Within r2SCAN-D4//ωB97X-D3(BJ), the polar dissociation of an isolated Ta(SH)$_5$ molecule to Ta(SH)$_4$⁺ and SH⁻ by electron impact (remark: not checked against measurements) is found to have a thermochemical onset at 0 K of 7.10 eV.

Within PBE0-D3(BJ)//ωB97X-D3(BJ), the gas-phase dissociative ionization e⁻ + ZrCp(NMe2)2 → Zr(NMe2)2⁺ + Cp + 2 e⁻ (remark: not checked against measurements) is found to have a thermochemical onset at 0 K of 9.80 eV.

Within ωB97M-V//ωB97X-D3(BJ), the gas-phase dissociative electron attachment e⁻ + AlCl3(CO) → AlCl2(CO) + Cl⁻ (remark: not checked against measurements) is found to have a thermochemical onset at 0 K of 1.52 eV.

Within ωB97M-V//ωB97X-D3(BJ), the gas-phase dissociative electron attachment e⁻ + SnMe2(OMe) → SnMe(OMe)⁻ + CH3 (remark: not checked against measurements) is found to have a thermochemical onset at 0 K of 0.59 eV.

the gas-phase dissociative ionization e⁻ + Si(nPr)Cl2 → Si(nPr)Cl + Cl⁺ + 2 e⁻ was studied in PBE0-D3(BJ)//ωB97X-D3(BJ) (remark: not checked against measurements), where its thermochemical onset at 0 K equals 16.55 eV.

Within r2SCAN-D4//ωB97X-D3(BJ), the gas-phase dissociative ionization e⁻ + ZrCpBr2 → ZrCpBr⁺ + Br + 2 e⁻ (remark: not checked against measurements) is found to have a thermochemical onset at 0 K of 10.90 eV.

Within B2GP-PLYP-D3(BJ)//ωB97X-D3(BJ), dissociative electron ionisation of an isolated Si$_2$HCl$_5$ molecule into SiCl$_3$⁺, neutral SiHCl$_2$ and 2 outgoing electrons (parent molecule: pentachlorodisilane) (remark: not checked against measurements) is found to have a thermochemical onset at 0 K of 11.10 eV.

Within CCSD(T)//ωB97X-D3(BJ), the gas-phase DEA channel SnCl$_2$(NH$_3$) + e⁻ → SnCl$_2$⁻ + NH$_3$ (remark: not checked against measurements) is found to have a thermochemical onset at 0 K of -0.69 eV.

Within r2SCAN-D4//ωB97X-D3(BJ), the gas-phase dissociative electron attachment e⁻ + YHEt2 → YEt2⁻ (rearranged) + H (remark: not checked against measurements) is found to have a thermochemical onset at 0 K of 2.44 eV.

Within CCSD(T)//ωB97X-D3(BJ), Br⁻ formation via the gas-phase ion-pair process RuBr + e → Br⁻ + Ru⁺ + e (remark: not checked against measurements; an atom's spin-orbit lowering may be too small) is found to have a thermochemical onset at 0 K of 7.13 eV.

the gas-phase dissociative electron attachment e⁻ + HNiPr2 → NHiPr + iPr⁻ (parent molecule: diisopropylamine) was studied in B2GP-PLYP-D3(BJ)//ωB97X-D3(BJ) (remark: not checked against measurements), where its thermochemical onset at 0 K equals 3.67 eV.

the gas-phase dissociative electron attachment e⁻ + ZrCl3(OPh) → ZrCl3⁻ + OPh was studied in PBE0-D3(BJ)//ωB97X-D3(BJ) (remark: not checked against measurements; a ground state's spin is unsure), where its thermochemical onset at 0 K equals 2.83 eV.

Within PBE0-D3(BJ)//ωB97X-D3(BJ), the gas-phase dissociative electron attachment e⁻ + Ge(hmds) → Ge⁻ + hmds (hmds: bis(trimethylsilyl)amido) (remark: not checked against measurements) is found to have a thermochemical onset at 0 K of 2.42 eV.

the gas-phase dissociative electron attachment e⁻ + GeCl(OMe) → GeCl⁻ + OCH3 was studied in ωB97M-V//ωB97X-D3(BJ) (remark: not checked against measurements), where its thermochemical onset at 0 K equals 2.65 eV.

Within ωB97M-V//ωB97X-D3(BJ), the gas-phase ion-pair formation e⁻ + ZnMe(iPr) → ZnMe⁻ + iPr⁺ + e⁻ (remark: not checked against measurements) is found to have a thermochemical onset at 0 K of 9.08 eV.

Within r2SCAN-D4//ωB97X-D3(BJ), the gas-phase dissociative electron attachment e⁻ + MoCpH(CO)2 → MoH(CO)2 + Cp⁻ (remark: not checked against measurements; a ground state's spin is unsure) is found to have a thermochemical onset at 0 K of 2.40 eV.

the gas-phase ion-pair formation e⁻ + HCOOMe → O2CH⁻ + CH3⁺ + e⁻ (parent molecule: methyl formate) was studied in ωB97M-V//ωB97X-D3(BJ) (remark: not checked against measurements), where its thermochemical onset at 0 K equals 10.10 eV.

the gas-phase dissociative ionization e⁻ + GaH2Ph → GaH2⁺ + Ph + 2 e⁻ was studied in B2GP-PLYP-D3(BJ)//ωB97X-D3(BJ) (remark: not checked against measurements), where its thermochemical onset at 0 K equals 10.76 eV.

Within B2GP-PLYP-D3(BJ)//ωB97X-D3(BJ), the gas-phase dissociative ionization e⁻ + Hf(NH2)3 → Hf(NH2)2⁺ + NH2 + 2 e⁻ (remark: not checked against measurements) is found to have a thermochemical onset at 0 K of 10.56 eV.

Within PBE0-D3(BJ)//ωB97X-D3(BJ), the gas-phase dissociative electron attachment e⁻ + InBr3(py) → InBr2(py)⁻ (as loosely held pieces) + Br (py: pyridine) (remark: not checked against measurements) is found to have a thermochemical onset at 0 K of 0.78 eV.

the gas-phase dissociative ionization e⁻ + MoCpCl(CO)2 → MoCl(CO)2 + Cp⁺ + 2 e⁻ was studied in r2SCAN-D4//ωB97X-D3(BJ) (remark: not checked against measurements; a ground state's spin is unsure), where its thermochemical onset at 0 K equals 12.07 eV.

Within PBE0-D3(BJ)//ωB97X-D3(BJ), the gas-phase dissociative ionization e⁻ + RhCp(CO)(PH3) → RhCp(CO)⁺ + PH3 + 2 e⁻ (remark: not checked against measurements) is found to have a thermochemical onset at 0 K of 8.84 eV.

the gas-phase ion-pair formation e⁻ + GaMe(NMe2) → GaMe⁺ + NMe2⁻ + e⁻ was studied in B2GP-PLYP-D3(BJ)//ωB97X-D3(BJ) (remark: not checked against measurements), where its thermochemical onset at 0 K equals 8.93 eV.

Within ωB97M-V//ωB97X-D3(BJ), the gas-phase dissociative ionization e⁻ + HfF4(OH2) → HfF3(OH2) + F⁺ + 2 e⁻ (remark: not checked against measurements) is found to have a thermochemical onset at 0 K of 24.42 eV.